When a B2 MnPd(110) slab (17.4 Å film) is calculated with DFT-PBEsol (remark: not the ground state), the mean distance to the nearest neighbour is 2.634 Å, the distance between the film's outermost nuclei is 15.28 Å and the shortest distance between two atoms is 2.571 Å.

When trigonal Al1 As3 Ga2 In3 N3 (P3m1) is calculated with PET-MAD-S 1.6 (machine-learned potential), the shear modulus (Hill average) is 37.36 GPa, the Young's modulus (Hill average) is 98.29 GPa, the elastic constant C11 is 135.0 GPa, the elastic constant C12 is 61.91 GPa, the elastic constant C13 is 55.51 GPa and the elastic constant C33 is 190.1 GPa.